Computed values

r2SCAN+rVV10 predicts that monoclinic C₆H₁₄N₄ in P2₁/c, no. 14 has a ΔE_f of -0.18 eV atom⁻¹. r2SCAN+rVV10 gives CeHfF7 in P21 a ΔE_f of -4.21 eV atom⁻¹. DFT (r2SCAN) predicts that tetragonal nickel antimonide (Ni₄Sb) in I4/m, no. 87 has a ΔE_f of -0.05 eV atom⁻¹. r2SCAN+rVV10 gives Al2BiAs in I-42d a ΔE_f of -0.26 eV atom⁻¹. r2SCAN+rVV10 gives Li4P2O8·4H2O in P21/c a ΔE_f of -1.73 eV atom⁻¹. DFT (r2SCAN) gives orthorhombic Ni₂PSi in Pmc2₁, no. 26 a ΔE_f of -0.42 eV atom⁻¹. DFT (r2SCAN) predicts that K2NaYF6 in Fm-3m has a ΔE_f of -3.56 eV atom⁻¹. DFT (r2SCAN) predicts that tetragonal europium silver fluoride (EuAgF₄) in I4₁/amd, no. 141 has a ΔE_f of -3.06 eV atom⁻¹. r2SCAN+D4 gives triclinic C₄H₂ON₃ClF₆ in P1̄, no. 2 a ΔE_f of -0.85 eV atom⁻¹. r2SCAN+rVV10 gives monoclinic ordered Cs₀.₄Li₀.₆Br in C2/m, no. 12 a ΔE_f of -1.86 eV atom⁻¹. hybrid DFT (HSE06) gives monoclinic BMnO₃ in C2/c, no. 15 a ΔE_f of -2.20 eV atom⁻¹. DFT (r2SCAN) gives Cs₃HO₈Se₂ phase III a ΔE_f of -1.39 eV atom⁻¹. DFT (r2SCAN) predicts that cubic magnesium iron boride (Mg₃Fe₂₀B₆) in Fm3̄m, no. 225 has a ΔE_f of -0.11 eV atom⁻¹. r2SCAN+U gives orthorhombic barium lutetium indium oxide (Ba₂LuInO₅) in Ima2, no. 46 (treated as non-magnetic) a ΔE_f of -2.95 eV atom⁻¹. DFT (r2SCAN) predicts that TiNbIr2 in I4/mmm has a ΔE_f of -0.71 eV atom⁻¹. DFT (r2SCAN) predicts that Bi2HgO5 in Pbca has a ΔE_f of -0.88 eV atom⁻¹.